DFT results

With RPBE//r²SCAN+rVV10, we obtain for the reaction LaCp3 → La(C5H5)2* + C5H5* (LaCp3 = tris(cyclopentadienyl)lanthanum) on clean TiN(100) (cell footprint 1.16 nm²) (remark: not checked against measurements; the path was followed in a higher electronic state) an E(adsorbed products) − E(separated reactants) of 1.65 eV. Calculations on H2 adsorbed on amorphous HfO₂ surface with an OH density of 6.7 nm⁻² and chemisorbed O-Ru(EtCp)* formed when Ru(EtCp)(dmpd) reacts at O-H* and releases Hdmpd (at a gas pressure of 10 Pa, in a 1.19 nm² simulation cell) with transition-state theory on rev-vdW-DF2//r²SCAN+rVV10 (remark: not checked against measurements; one patch of a glass that a learned potential made; the reference surface relaxed to a lower form) yield a base-10 logarithm of the equilibrium fractional coverage of the intact adsorbate at 250 °C, without reactions of -9.3. With r²SCAN+rVV10, we obtain for HfCl4 adsorbed on a full inhibitor layer of (dimethylamino)trimethylsilane (bound by SiMe3(NMe2) → SiC3H9* + C2H6N*; 1.2 per nm²), less one molecule per cell, on W(110)-(2×1)-O (0.5 ML, threefold hollow sites) (cell footprint 1.70 nm²) (remark: not checked against measurements) an energy change on adsorption of the intact molecule (negative if bound) of -2.26 eV. Calculations on the reaction O-H* + Ru(tmm)(CO)3 → O-Ru(CO)3(tmm·H)* (Ru(tmm)(CO)3 = tricarbonyl(trimethylenemethane)ruthenium) at a full inhibitor layer of phenylphosphonic acid (bound by PhPO3H2 + OH* → PC6H6O3* + H2O; 3.4 per nm²) on amorphous SiO₂ with 4.1 OH/nm² (at a gas pressure of 10 Pa, in a 1.45 nm² simulation cell) with transition-state theory on r²SCAN+rVV10 (remark: not checked against measurements; a surface atom is drawn up, over an unknown barrier; from a constrained structure, not a true saddle; one patch of a glass that a learned potential made; the final products' energy is unknown; the slab has a lower form; with estimated vibrations) yield a log10(net TOF / s⁻¹) at 150 °C, without competing reactions of -53.5, a log10(net TOF / s⁻¹) at 250 °C, without competing reactions of -43.6 and a log10(net TOF / s⁻¹) at 350 °C, without competing reactions of -36.9.